Simulation summary

Q: What does binary-encounter-Bethe (BEB) theory on Hartree-Fock orbitals with an ωB97M-V threshold give for gaseous GeCl3(OCH2CF3) (name: trichloro(2,2,2-trifluoroethoxy)germane) (remark: not checked against measurements)?
A: The total electron-impact ionization cross section at 12 eV is 0.0480 Å², the total electron-impact ionization cross section at 15 eV is 0.962 Å², the total electron-impact ionization cross section at 20 eV is 4.19 Å², the total electron-impact ionization cross section at 30 eV is 10.0 Å², the total electron-impact ionization cross section at 50 eV is 15.8 Å² and the total electron-impact ionization cross section at 70 eV is 17.7 Å².

Task: estimate the binary-encounter-Bethe (BEB) theory on Hartree-Fock orbitals with an ωB97M-V threshold result for gaseous Si(GeH3)Cl3 (name: trichloro(germyl)silane) (remark: not checked against measurements).
Answer: total electron-impact ionization cross section at 12 eV 0.236 Å², total electron-impact ionization cross section at 15 eV 1.72 Å², total electron-impact ionization cross section at 20 eV 5.74 Å², total electron-impact ionization cross section at 30 eV 11.2 Å², total electron-impact ionization cross section at 50 eV 15.2 Å² and total electron-impact ionization cross section at 70 eV 15.8 Å²

Q: What does binary-encounter-Bethe (BEB) theory on Hartree-Fock orbitals with an ωB97M-V threshold give for gaseous SeOF (name: fluorooxoselenium) (remark: not checked against measurements)?
A: The total electron-impact ionization cross section at 12 eV is 0.126 Å², the total electron-impact ionization cross section at 15 eV is 0.457 Å², the total electron-impact ionization cross section at 20 eV is 1.30 Å², the total electron-impact ionization cross section at 30 eV is 2.97 Å², the total electron-impact ionization cross section at 50 eV is 4.63 Å² and the total electron-impact ionization cross section at 70 eV is 5.21 Å².

Q: What does binary-encounter-Bethe (BEB) theory on Hartree-Fock orbitals with an ωB97M-V threshold give for gaseous CrBr3 (name: chromium tribromide) (remark: not checked against measurements; its ionization threshold is unsure; Hartree-Fock's electronic state may differ from DFT's)?
A: The total electron-impact ionization cross section at 12 eV is 0.246 Å², the total electron-impact ionization cross section at 15 eV is 2.43 Å², the total electron-impact ionization cross section at 20 eV is 6.15 Å², the total electron-impact ionization cross section at 30 eV is 10.5 Å², the total electron-impact ionization cross section at 50 eV is 13.7 Å² and the total electron-impact ionization cross section at 70 eV is 14.0 Å².

Task: estimate the binary-encounter-Bethe (BEB) theory on Hartree-Fock orbitals with an ωB97M-V threshold result for gaseous GeHMe2Cl (name: chlorodimethylgermane) (remark: not checked against measurements).
Answer: total electron-impact ionization cross section at 12 eV 0.245 Å², total electron-impact ionization cross section at 15 eV 1.49 Å², total electron-impact ionization cross section at 20 eV 4.50 Å², total electron-impact ionization cross section at 30 eV 8.72 Å², total electron-impact ionization cross section at 50 eV 12.0 Å² and total electron-impact ionization cross section at 70 eV 12.5 Å²

Task: estimate the binary-encounter-Bethe (BEB) theory on Hartree-Fock orbitals with an ωB97M-V threshold result for gaseous ZrCl3(OSiMe3) (name: trichloro(trimethylsiloxo)zirconium) (remark: not checked against measurements; Hartree-Fock's electronic state may differ from DFT's).
Answer: total electron-impact ionization cross section at 12 eV 0.288 Å², total electron-impact ionization cross section at 15 eV 2.18 Å², total electron-impact ionization cross section at 20 eV 8.20 Å², total electron-impact ionization cross section at 30 eV 16.5 Å², total electron-impact ionization cross section at 50 eV 23.4 Å² and total electron-impact ionization cross section at 70 eV 24.9 Å²

Q: What does binary-encounter-Bethe (BEB) theory on Hartree-Fock orbitals with an ωB97M-V threshold give for gaseous SbOF2 (name: difluorooxoantimony) (remark: not checked against measurements)?
A: The total electron-impact ionization cross section at 12 eV is 0.0156 Å², the total electron-impact ionization cross section at 15 eV is 0.257 Å², the total electron-impact ionization cross section at 20 eV is 1.10 Å², the total electron-impact ionization cross section at 30 eV is 3.12 Å², the total electron-impact ionization cross section at 50 eV is 5.18 Å² and the total electron-impact ionization cross section at 70 eV is 5.98 Å².

Q: What does binary-encounter-Bethe (BEB) theory on Hartree-Fock orbitals with an ωB97M-V threshold give for gaseous MnOF (name: fluorooxomanganese) (remark: not checked against measurements; its ionization threshold is unsure; Hartree-Fock's electronic state may differ from DFT's; spin-contaminated)?
A: The total electron-impact ionization cross section at 12 eV is 0.0862 Å², the total electron-impact ionization cross section at 15 eV is 0.307 Å², the total electron-impact ionization cross section at 20 eV is 1.18 Å², the total electron-impact ionization cross section at 30 eV is 2.76 Å², the total electron-impact ionization cross section at 50 eV is 4.39 Å² and the total electron-impact ionization cross section at 70 eV is 5.05 Å².

Q: What does binary-encounter-Bethe (BEB) theory on Hartree-Fock orbitals with an ωB97M-V threshold give for gaseous [GaBr3]2 (name: gallium tribromide dimer) (remark: not checked against measurements)?
A: The total electron-impact ionization cross section at 12 eV is 0.374 Å², the total electron-impact ionization cross section at 15 eV is 4.13 Å², the total electron-impact ionization cross section at 20 eV is 11.1 Å², the total electron-impact ionization cross section at 30 eV is 19.4 Å², the total electron-impact ionization cross section at 50 eV is 25.5 Å² and the total electron-impact ionization cross section at 70 eV is 26.3 Å².

Q: What does binary-encounter-Bethe (BEB) theory on Hartree-Fock orbitals with an ωB97M-V threshold give for gaseous TaF5(PMe3) (name: pentafluoro(trimethylphosphine)tantalum) (remark: not checked against measurements; Hartree-Fock's electronic state may differ from DFT's)?
A: The total electron-impact ionization cross section at 12 eV is 0.214 Å², the total electron-impact ionization cross section at 15 eV is 0.717 Å², the total electron-impact ionization cross section at 20 eV is 3.26 Å², the total electron-impact ionization cross section at 30 eV is 9.30 Å², the total electron-impact ionization cross section at 50 eV is 15.4 Å² and the total electron-impact ionization cross section at 70 eV is 17.6 Å².

Q: What does binary-encounter-Bethe (BEB) theory on Hartree-Fock orbitals with an ωB97M-V threshold give for gaseous InCl2(OEt) (name: dichloro(ethoxo)indium) (remark: not checked against measurements)?
A: The total electron-impact ionization cross section at 12 eV is 0.337 Å², the total electron-impact ionization cross section at 15 eV is 1.79 Å², the total electron-impact ionization cross section at 20 eV is 5.40 Å², the total electron-impact ionization cross section at 30 eV is 10.5 Å², the total electron-impact ionization cross section at 50 eV is 15.1 Å² and the total electron-impact ionization cross section at 70 eV is 16.2 Å².

Q: What does binary-encounter-Bethe (BEB) theory on Hartree-Fock orbitals with an ωB97M-V threshold give for gaseous BF2I (name: difluoroiodoborane) (remark: not checked against measurements)?
A: The total electron-impact ionization cross section at 12 eV is 0.458 Å², the total electron-impact ionization cross section at 15 eV is 1.51 Å², the total electron-impact ionization cross section at 20 eV is 3.02 Å², the total electron-impact ionization cross section at 30 eV is 5.37 Å², the total electron-impact ionization cross section at 50 eV is 7.31 Å² and the total electron-impact ionization cross section at 70 eV is 7.75 Å².

Q: What does binary-encounter-Bethe (BEB) theory on Hartree-Fock orbitals with an ωB97M-V threshold give for gaseous TaF4(OSiMe3) (name: tetrafluoro(trimethylsiloxo)tantalum) (remark: not checked against measurements; Hartree-Fock's electronic state may differ from DFT's)?
A: The total electron-impact ionization cross section at 12 eV is 0.186 Å², the total electron-impact ionization cross section at 15 eV is 0.819 Å², the total electron-impact ionization cross section at 20 eV is 3.80 Å², the total electron-impact ionization cross section at 30 eV is 10.0 Å², the total electron-impact ionization cross section at 50 eV is 16.0 Å² and the total electron-impact ionization cross section at 70 eV is 18.1 Å².

Task: estimate the binary-encounter-Bethe (BEB) theory on Hartree-Fock orbitals with an ωB97M-V threshold result for gaseous MgBr2 (name: magnesium dibromide) (remark: not checked against measurements).
Answer: total electron-impact ionization cross section at 12 eV 0.547 Å², total electron-impact ionization cross section at 15 eV 2.75 Å², total electron-impact ionization cross section at 20 eV 5.77 Å², total electron-impact ionization cross section at 30 eV 8.94 Å², total electron-impact ionization cross section at 50 eV 10.8 Å² and total electron-impact ionization cross section at 70 eV 10.7 Å²

Task: estimate the binary-encounter-Bethe (BEB) theory on Hartree-Fock orbitals with an ωB97M-V threshold result for gaseous [InH3]2 (name: indium trihydride dimer) (remark: not checked against measurements).
Answer: total electron-impact ionization cross section at 12 eV 0.295 Å², total electron-impact ionization cross section at 15 eV 1.84 Å², total electron-impact ionization cross section at 20 eV 4.23 Å², total electron-impact ionization cross section at 30 eV 7.14 Å², total electron-impact ionization cross section at 50 eV 9.62 Å² and total electron-impact ionization cross section at 70 eV 10.1 Å²

Task: estimate the binary-encounter-Bethe (BEB) theory on Hartree-Fock orbitals with an ωB97M-V threshold result for gaseous SiF3(NHMe) (name: trifluoro(methylamino)silane) (remark: not checked against measurements).
Answer: total electron-impact ionization cross section at 12 eV 0.178 Å², total electron-impact ionization cross section at 15 eV 0.493 Å², total electron-impact ionization cross section at 20 eV 1.57 Å², total electron-impact ionization cross section at 30 eV 4.58 Å², total electron-impact ionization cross section at 50 eV 7.77 Å² and total electron-impact ionization cross section at 70 eV 8.99 Å²

Q: What does binary-encounter-Bethe (BEB) theory on Hartree-Fock orbitals with an ωB97M-V threshold give for gaseous ZnCl2(C2H4) (name: dichloro(ethylene)zinc) (remark: not checked against measurements)?
A: The total electron-impact ionization cross section at 12 eV is 0.165 Å², the total electron-impact ionization cross section at 15 eV is 1.77 Å², the total electron-impact ionization cross section at 20 eV is 4.81 Å², the total electron-impact ionization cross section at 30 eV is 9.06 Å², the total electron-impact ionization cross section at 50 eV is 12.7 Å² and the total electron-impact ionization cross section at 70 eV is 13.5 Å².

Task: estimate the binary-encounter-Bethe (BEB) theory on Hartree-Fock orbitals with an ωB97M-V threshold result for gaseous NH2F (name: fluoroamine) (remark: not checked against measurements).
Answer: total electron-impact ionization cross section at 12 eV 0.0315 Å², total electron-impact ionization cross section at 15 eV 0.227 Å², total electron-impact ionization cross section at 20 eV 0.663 Å², total electron-impact ionization cross section at 30 eV 1.74 Å², total electron-impact ionization cross section at 50 eV 2.92 Å² and total electron-impact ionization cross section at 70 eV 3.38 Å²

Task: estimate the binary-encounter-Bethe (BEB) theory on Hartree-Fock orbitals with an ωB97M-V threshold result for gaseous Sn(NCO)4 (name: tetrakis(isocyanato)tin) (remark: not checked against measurements).
Answer: total electron-impact ionization cross section at 12 eV 0.0584 Å², total electron-impact ionization cross section at 15 eV 0.987 Å², total electron-impact ionization cross section at 20 eV 3.44 Å², total electron-impact ionization cross section at 30 eV 9.14 Å², total electron-impact ionization cross section at 50 eV 15.0 Å² and total electron-impact ionization cross section at 70 eV 17.1 Å²

Task: estimate the binary-encounter-Bethe (BEB) theory on Hartree-Fock orbitals with an ωB97M-V threshold result for gaseous NCl3 (name: nitrogen trichloride) (remark: not checked against measurements).
Answer: total electron-impact ionization cross section at 12 eV 0.180 Å², total electron-impact ionization cross section at 15 eV 1.15 Å², total electron-impact ionization cross section at 20 eV 3.49 Å², total electron-impact ionization cross section at 30 eV 6.96 Å², total electron-impact ionization cross section at 50 eV 9.94 Å² and total electron-impact ionization cross section at 70 eV 10.6 Å²

Q: What does binary-encounter-Bethe (BEB) theory on Hartree-Fock orbitals with an ωB97M-V threshold give for gaseous SiH(OH)3 (name: trihydroxysilane) (remark: not checked against measurements; its ionization threshold is unsure)?
A: The total electron-impact ionization cross section at 12 eV is 0.0185 Å², the total electron-impact ionization cross section at 15 eV is 0.350 Å², the total electron-impact ionization cross section at 20 eV is 1.72 Å², the total electron-impact ionization cross section at 30 eV is 4.32 Å², the total electron-impact ionization cross section at 50 eV is 6.82 Å² and the total electron-impact ionization cross section at 70 eV is 7.68 Å².

Task: estimate the binary-encounter-Bethe (BEB) theory on Hartree-Fock orbitals with an ωB97M-V threshold result for gaseous SiCl(OH)3 (name: chlorotrihydroxysilane) (remark: not checked against measurements).
Answer: total electron-impact ionization cross section at 12 eV 0.0415 Å², total electron-impact ionization cross section at 15 eV 0.683 Å², total electron-impact ionization cross section at 20 eV 2.63 Å², total electron-impact ionization cross section at 30 eV 5.98 Å², total electron-impact ionization cross section at 50 eV 9.15 Å² and total electron-impact ionization cross section at 70 eV 10.1 Å²

Q: What does binary-encounter-Bethe (BEB) theory on Hartree-Fock orbitals with an ωB97M-V threshold give for gaseous B2Br4 (name: diboron tetrabromide) (remark: not checked against measurements)?
A: The total electron-impact ionization cross section at 12 eV is 0.477 Å², the total electron-impact ionization cross section at 15 eV is 3.03 Å², the total electron-impact ionization cross section at 20 eV is 7.80 Å², the total electron-impact ionization cross section at 30 eV is 13.6 Å², the total electron-impact ionization cross section at 50 eV is 17.8 Å² and the total electron-impact ionization cross section at 70 eV is 18.2 Å².

Task: estimate the binary-encounter-Bethe (BEB) theory on Hartree-Fock orbitals with an ωB97M-V threshold result for gaseous Zr(CF3)Cl3 (name: trichloro(trifluoromethyl)zirconium) (remark: not checked against measurements; Hartree-Fock's electronic state may differ from DFT's).
Answer: total electron-impact ionization cross section at 12 eV 0.0541 Å², total electron-impact ionization cross section at 15 eV 0.759 Å², total electron-impact ionization cross section at 20 eV 3.99 Å², total electron-impact ionization cross section at 30 eV 9.12 Å², total electron-impact ionization cross section at 50 eV 14.0 Å² and total electron-impact ionization cross section at 70 eV 15.5 Å²

Q: What does binary-encounter-Bethe (BEB) theory on Hartree-Fock orbitals with an ωB97M-V threshold give for gaseous RuF3Cl (name: chlorotrifluororuthenium) (remark: not checked against measurements; its ionization threshold is unsure; Hartree-Fock's electronic state may differ from DFT's; a ground state's spin is unsure)?
A: The total electron-impact ionization cross section at 12 eV is 0.00116 Å², the total electron-impact ionization cross section at 15 eV is 0.269 Å², the total electron-impact ionization cross section at 20 eV is 1.49 Å², the total electron-impact ionization cross section at 30 eV is 4.33 Å², the total electron-impact ionization cross section at 50 eV is 7.34 Å² and the total electron-impact ionization cross section at 70 eV is 8.48 Å².

Task: estimate the binary-encounter-Bethe (BEB) theory on Hartree-Fock orbitals with an ωB97M-V threshold result for gaseous BMe2(OAc) (name: (acetato)dimethylborane) (remark: not checked against measurements).
Answer: total electron-impact ionization cross section at 12 eV 0.146 Å², total electron-impact ionization cross section at 15 eV 0.885 Å², total electron-impact ionization cross section at 20 eV 3.62 Å², total electron-impact ionization cross section at 30 eV 8.31 Å², total electron-impact ionization cross section at 50 eV 12.7 Å² and total electron-impact ionization cross section at 70 eV 13.9 Å²

Task: estimate the binary-encounter-Bethe (BEB) theory on Hartree-Fock orbitals with an ωB97M-V threshold result for gaseous ZnH(OH) (name: hydrido(hydroxo)zinc) (remark: not checked against measurements).
Answer: total electron-impact ionization cross section at 12 eV 0.119 Å², total electron-impact ionization cross section at 15 eV 0.698 Å², total electron-impact ionization cross section at 20 eV 1.71 Å², total electron-impact ionization cross section at 30 eV 3.20 Å², total electron-impact ionization cross section at 50 eV 4.58 Å² and total electron-impact ionization cross section at 70 eV 5.03 Å²

Q: What does binary-encounter-Bethe (BEB) theory on Hartree-Fock orbitals with an ωB97M-V threshold give for gaseous InBr3(SMe2) (name: tribromo(dimethyl sulfide)indium) (remark: not checked against measurements)?
A: The total electron-impact ionization cross section at 12 eV is 1.32 Å², the total electron-impact ionization cross section at 15 eV is 4.90 Å², the total electron-impact ionization cross section at 20 eV is 10.7 Å², the total electron-impact ionization cross section at 30 eV is 18.0 Å², the total electron-impact ionization cross section at 50 eV is 23.5 Å² and the total electron-impact ionization cross section at 70 eV is 24.3 Å².

Task: estimate the binary-encounter-Bethe (BEB) theory on Hartree-Fock orbitals with an ωB97M-V threshold result for gaseous HfCl3(NH2) (name: amidotrichlorohafnium) (remark: not checked against measurements; Hartree-Fock's electronic state may differ from DFT's).
Answer: total electron-impact ionization cross section at 12 eV 0.171 Å², total electron-impact ionization cross section at 15 eV 1.54 Å², total electron-impact ionization cross section at 20 eV 5.31 Å², total electron-impact ionization cross section at 30 eV 10.2 Å², total electron-impact ionization cross section at 50 eV 14.1 Å² and total electron-impact ionization cross section at 70 eV 15.0 Å²

Q: What does binary-encounter-Bethe (BEB) theory on Hartree-Fock orbitals with an ωB97M-V threshold give for gaseous BCl3(OMe2) (name: trichloro(dimethyl ether)boron) (remark: not checked against measurements)?
A: The total electron-impact ionization cross section at 12 eV is 0.288 Å², the total electron-impact ionization cross section at 15 eV is 2.03 Å², the total electron-impact ionization cross section at 20 eV is 5.83 Å², the total electron-impact ionization cross section at 30 eV is 11.6 Å², the total electron-impact ionization cross section at 50 eV is 16.6 Å² and the total electron-impact ionization cross section at 70 eV is 17.7 Å².

Q: What does binary-encounter-Bethe (BEB) theory on Hartree-Fock orbitals with an ωB97M-V threshold give for gaseous OsOF3 (name: trifluorooxoosmium) (remark: not checked against measurements; Hartree-Fock's electronic state may differ from DFT's)?
A: The total electron-impact ionization cross section at 12 eV is 0.0152 Å², the total electron-impact ionization cross section at 15 eV is 0.146 Å², the total electron-impact ionization cross section at 20 eV is 0.864 Å², the total electron-impact ionization cross section at 30 eV is 3.24 Å², the total electron-impact ionization cross section at 50 eV is 5.90 Å² and the total electron-impact ionization cross section at 70 eV is 7.06 Å².

Task: estimate the binary-encounter-Bethe (BEB) theory on Hartree-Fock orbitals with an ωB97M-V threshold result for gaseous BCl2(OEt) (name: dichloro(ethoxy)borane) (remark: not checked against measurements).
Answer: total electron-impact ionization cross section at 12 eV 0.0719 Å², total electron-impact ionization cross section at 15 eV 1.04 Å², total electron-impact ionization cross section at 20 eV 3.95 Å², total electron-impact ionization cross section at 30 eV 8.56 Å², total electron-impact ionization cross section at 50 eV 12.7 Å² and total electron-impact ionization cross section at 70 eV 13.7 Å²